DFT results

formula  system  theory  remark  shortest W-W bond distance [Å]  maximum W–W bond length [Å]  W(surface)-C(adsorbate) bond distance [Å]  W(surface)-Ru(adsorbate) bond distance [Å]
adsorbate-free W(110)  surface W atom (bonded to 10 W, and to C and Ru of the adsorbate; 0.1 Å above the adsorbate-free surface's top heavy atom) beside the adsorbed product of the step Ru(dmbd)(CO)3 → Ru(dmbd)(CO)2* + CO* (dmbd = 2,3-dimethylbutadiene), coverage 0.88 per nm²  r2SCAN+rVV10  the product may have lower forms  2.72  3.24  1.97  3.05